First-principles data

[LAK with a full core hole on r2SCAN geometries] amorphous InGaZnO4, O atom (neighbours Ga at 1.87 Å (which has 4 O), Ga at 1.93 Å (4 O), Ga at 1.93 Å (4 O)), defect-free, quenched sample 3, 1 eV broadening, energy scale calibrated to ZnO's measured peak (remark: not checked against measurements; a learned potential made the glass): O K-edge XANES peak height (absolute cross section, peak 1 of 3) = 1.33 Mb, O K-edge absorption cross section at the 2nd of 3 peaks = 0.53 Mb, σ_peak (O K-edge XAS, peak 3 of 3) = 0.39 Mb
[LAK + Boltzmann transport with a constant relaxation time] YCu4In (F-43m), r2SCAN structure (remark: the same calculation in r2SCAN missed its lab check on Hall coefficients for a constant mean free path; its Fermi surface is small, so slight doping could change this greatly): weak-field ordinary Hall coefficient at 295 K = -659 ×10⁻¹⁰ m³/C
[B2GP-PLYP-D3(BJ)//ωB97X-D3(BJ)] reaction MoO2(OH)(g) + e⁻ → MoO2⁺(g) + OH(g) + 2e⁻ (remark: not checked against measurements; spin-contaminated): thermodynamic energy threshold E_thr at 0 K = 13.51 eV
[DD-PBE0] chlorine substituting for oxygen in amorphous indium gallium zinc oxide (In:Ga:Zn = 2:2:1), at an O site originally bonded to Ga at 1.86 Å, In at 2.09 Å, In at 2.23 Å (remark: a learned potential made the glass; not checked against measurements; one site in one model; the ion has left its site, so it's more like an interstitial near a neutral vacancy): (+/-) charge transition level below the CBM = -0.11 eV
[rev-vdW-DF2] solid Ru(C10H14)(C10H8) (C10H14 has SMILES CC1=CCC2C=CCC1C2, C10H8 has SMILES c1ccc2ccccc2c1), molecular crystal, space group P21/c, 4 formula units per primitive cell (remark: this method missed its lab check on differences between like compounds; this functional's sublimation energies depend on the pseudopotentials): magnitude of the static lattice energy (vibrations neglected) = 128.0 kJ mol⁻¹, estimated sublimation enthalpy ΔH_sub at 298 K (static ΔE_sub − 2RT) = 123.0 kJ mol⁻¹, cohesive energy of the crystal relative to unrelaxed molecules = 131.0 kJ mol⁻¹, ΔE_intra (crystal conformation → relaxed gas-phase conformation) = -3.0 kJ mol⁻¹
[PBEsol + Landauer transport] N interstitial at the asymmetric Σ75 (3 -4 0)/(2 -11 10) grain boundary in fcc Cu (misorientation 52.2°), site ranked 82 of 90 from the most stable by a learned potential, 1.04 solute atoms per nm² (remark: the same calculation in r2SCAN missed its lab check on pure metals' clean boundaries): ΔγGB (specific resistance change from the clean GB) = 0.137 fΩ m², specific resistance (resistance × area) = 0.332 fΩ m², mean probability of electron backscattering at the interface = 28.0 %, G/A (Landauer) = 0.8420 ×10¹⁵ S/m²
[r2SCAN+rVV10//rev-vdW-DF2] CF2C(O)O on Ru(0001) (remark: the same calculation in rev-vdW-DF2 missed its lab check): formation energy ΔEf with respect to gaseous H2O, CH4, HF and H2 = 3.41 eV
[ωB97M-V//ωB97X-D3(BJ)] gas-phase dissociation HfCl(NMe2)3⁻ → HfCl(NMe2)2 + NMe2⁻ (remark: not checked against measurements; the ion is at best metastable; a dipole-bound anion wouldn't show in this basis): E_diss at 0 K = 3.33 eV
[r2SCAN with HSE06 band edges] alpha-AlF3 (R-3c), Si on F's site, with the pure elements as reservoirs (remark: not checked against measurements): defect formation energy at mid-gap = 9.58 eV, thermodynamically stable charge state at EF = E_VBM + Eg/2 = 1 e
[r2SCAN + Landauer transport] bcc Mo(110) / 15 atomic planes of O-terminated monoclinic MoO2(010) / bcc Mo(110) junction, listed from the bottom up, matched at 12:3:12 surface cells, strained by up to 2.8%, each crystal's close-packed rows turned from the last one's by 12° then 12° (remark: this method missed its lab check on sharp joins of pure metals; an idealized interface; a layer is distorted or partly rebuilt): RA_↑ = 11.1 fΩ m², spin-down specific resistance = 12.1 fΩ m²
[RPBE//r2SCAN+rVV10] dimerized Si(100)-(2×1) with one terminal Si-Cl bond per dimer atom, etch step (*Ge)2(*SiCl)SiCl + HCl(g) → (*Ge)(*SiCl)SiCl2 + *GeH (HCl breaking the Si-Ge back bond; Ge in place of two of the site's Si neighbours), 1.18 nm² cell (remark: r2SCAN+rVV10 missed its lab check on barriers): reaction barrier measured from the adsorbed initial state = 2.23 eV, ΔE‡ measured from the separated reactants = 2.30 eV, reverse activation energy = 1.25 eV, overall reaction barrier, taken as the greatest climb from any state to one after it = 2.30 eV
[r2SCAN-D4/SMD//B3LYP-D4] reaction of NH3 with Si(OH)F2–OSiH3 (model compound for SiO2) that cleaves the Si–O linkage in aqueous solution, 3 further explicit waters, etchant at 1 mol/L, associative path (remark: this method missed its lab check): free energy of the pre-reaction complex with respect to the isolated reactants at 25 °C = -11.2 kJ mol⁻¹, Gibbs free energy of the first transition state (Si-N bond formation) relative to the separated reactants at 25 °C = 29.8 kJ mol⁻¹, free energy of intermediate 1 (adduct) at 25 °C with respect to the separated reactants = 3.4 kJ mol⁻¹, Gibbs energy of the Si–O bond-forming transition state (TS2) at 25 °C measured from the reactants at infinite separation = 37.9 kJ mol⁻¹, G(INT2, adduct) − G(separated reactants) at 25 °C = 20.2 kJ mol⁻¹, ΔG(TS3, 3 H transfers) vs. separated reactants at 25 °C = 43.4 kJ mol⁻¹